Simulation summary

Formula, Case, Functional, Remark, Calculated mean energy of the majority-spin Bi p level in the gap (above the valence band edge) [eV], Calculated bottom of the majority-spin Bi p level in the gap (above the valence band edge) [eV], Calculated top of the majority-spin Bi p level in the gap (above the valence band edge) [eV], Filling of the majority-spin Bi p level in the gap [%], Share on Bi of the majority-spin Bi p level in the gap [%]
P63mc 4H-SiC with 0.781% substitution of C by Bi (3.8×10²⁰ cm⁻³), "uncharged dopants in a regular array, each on a hexagonal site next to 4 silicon atoms, r2SCAN lattice as before doping, 3m symmetry at the dopant, SOC ignored", r2SCAN, "not checked against measurements; another form is close in energy, and other methods may prefer it; its carriers are neither clearly free nor bound", 0.34, 0.10, 0.58, 100, 27